With PBEsol on HSE06 geometries, we obtain for substitutional Ti on the Si site next to a vacancy on the C sublattice in 4H-SiC [P6₃mc] (4H polytype, charge -1, spin 1/2, on the hexagonal site of C and the quasi-cubic site of Si, about Cs symmetry, nucleus: C with 4 Si at 1.86 to 1.89 Å, 3.61 Å from the atom with the most spin, mean of 2 alike) an A_iso(¹³C) of 5.40 MHz, a dipolar part of the ¹³C hyperfine interaction, (A∥ − A_iso)/2 of 1.73 MHz and a site spin magnetisation (Voronoi-cell integration) of 0.015 electrons.